DFT results

[PBEsol + Landauer transport] S-for-Si substitution at the (113) twin boundary of C54-TiSi2, 1.4 solutes/nm², a < b < c setting (remark: the same calculation in r2SCAN missed its lab check on pure metals' clean boundaries; may not be converged): increase in resistance-area product over the clean boundary = 0.4 fΩ m², specific resistance = 2.05 fΩ m², average reflection probability R = 55.2 %, conductance per area from the Landauer formula = 0.2688 ×10¹⁵ S/m²
[r2SCAN+rVV10] O-covered Cu(111) at a coverage of 13.7 O atoms/nm², starting from the clean surface, reaction H2O(g) → O(surface) + H2(g), 0.66 nm² slab cell (remark: this method missed its lab check; a rebuilt layer, which a real surface needn't reach): average ΔE of reaction over the coverage range from zero to the present coverage = 0.87 eV
[scalar-relativistic CCSD(T)] isolated system of one neutral fluorine atom and one neutral rhenium atom, state: lowest found, energy reference: free atoms (remark: not checked against measurements): interatomic potential energy U(r) at r = 0.6 Å = 530.9 eV, interatomic potential energy U(r) at r = 0.7 Å = 292.0 eV
[HISS + transition-state theory with r2SCAN prefactors] interstitial hydrogen in amorphous indium zinc oxide (In:Zn = 5:1), averaged over samples (remark: a learned potential made the glass; the activation energy is too high, to judge by measurements): log₁₀(D / cm² s⁻¹) at 100 °C for E_F = E_CBM, including trapping at q = -1 = -18.6, log₁₀(D / cm² s⁻¹) at 200 °C for E_F = E_CBM, including trapping at q = -1 = -14.9, log₁₀(D / cm² s⁻¹) at 300 °C for E_F = E_CBM, including trapping at q = -1 = -12.5, log₁₀(D / cm² s⁻¹) at 400 °C for E_F = E_CBM, including trapping at q = -1 = -10.8
[r2SCAN] amorphous In-Ga-Zn oxide (In:Ga:Zn = 4:1:1), In atom (bonded to 5 O; 3.89 Å from the defect) at an O vacancy holding two H (charge +2; as one H on metal and a hydroxyl; the missing O was bonded to 3 In and 1 Ga; nearest metals In at 2.2 Å, In at 2.2 Å, In at 2.3 Å, Ga at 2.4 Å and In at 3.1 Å) (remark: such values missed their lab check, which had only other elements; a learned potential made the glass): ¹¹⁵In C_Q = -111 MHz, EFG asymmetry parameter η = 0.35
[HSE06] N substituting for O, with extra H, close to the interface of amorphous Al2O3 with bixbyite-type In2O3(001), distance to interface 1: 7.2 Å, bixbyite In2O3 side (remark: one site in one model; shallow levels aren't counted; the passivant doesn't stay bonded at the defect): lowest-energy charge state when the Fermi level lies at the valence band edge of bixbyite In2O3 = 4 e, most stable charge state for E_F at the bixbyite In2O3 CBM = 0.00 e
[harmonic transition-state theory on rev-vdW-DF2] conversion of adsorbed CH2CH2I and adsorbed oxygen into adsorbed CH2ICH and adsorbed OH on Ru(0001) (remark: this method missed its lab check on barriers; only an estimate, as no saddle converged; a reactant or product has no intact minimum): log10 of the reverse rate coefficient in s⁻¹ per surface site at 300 °C, for unit coverages of the reacting species = 9.7
[PBEsol + transition-state theory with r2SCAN vibrations] Rh in Fm-3m, cubic (remark: the same calculation in r2SCAN missed its lab check on diffusion in compounds, but not in pure metals): E_a of the net-transport (non-tracer) diffusivity of Rh at 300 °C = 4.08 eV, log₁₀ of the Rh diffusivity for net mass transport (not the tracer diffusivity) in cm²/s at 100 °C = -54.8, log₁₀ of the Rh diffusivity for net mass transport (not the tracer diffusivity) in cm²/s at 300 °C = -35.6, log₁₀ of the Rh diffusivity for net mass transport (not the tracer diffusivity) in cm²/s at 400 °C = -30.3
[LDA] P21/c monoclinic phase of ZrO2 with In dopants on 12.5% of cation sites and Nb co-dopants on 12.5%, σ = 0, single SQS configuration, Zr24In4Nb4O64 (remark: not checked against measurements): energy relative to the polar orthorhombic Pca2_1 phase = -28.0 meV per formula unit
[transition-state theory on r2SCAN+rVV10] bare W(110) surface, tetrakis(ethylmethylamido)hafnium adsorbed on a full inhibitor layer of ethanol (bound by EtOH → C2H5O* + ½ H2; 6.7 per nm²), 1.48 nm² surface unit cell, gas-phase pressure of 10 Pa (remark: not checked against measurements; with estimated vibrations): log10 θ_eq of the intact molecule at 250 °C, neglecting reactions = -9.7
[HSE06] m-HfO2, fluorine-on-oxygen substitution paired with an oxygen vacancy (F(O)–V(O)), ground-state structure at each charge state q (remark: the pair may not be bound; not checked against measurements): lowest principal elastic dipole moment at charge +3 and E_F = E_v (positive sign: defect expands the lattice) = -4.4 eV, second-largest principal value of the elastic dipole tensor P_ij at q = +3 with the Fermi level at the valence band edge (positive sign for expansion) = 5.8 eV, elastic dipole tensor, max. principal value (q = +3, E_F at VBM, > 0 for expansion) = 8.9 eV
[r2SCAN] zinc-blende SiGe, germanium vacancy (V(Ge)), ordered-alloy cell, N↑ − N↓ equivalent to 2 μB with defect charge -2 and 1 μB with defect charge -3 (remark: the same atoms are lower as another defect; the spin is unsure; it has rearranged away from the named sites): ΔQ in the one-dimensional configuration coordinate diagram (-2/-3) = 11.50 amu^½ Å, maximum displacement of any atom between the q = -2 and q = -3 geometries = 1.78 Å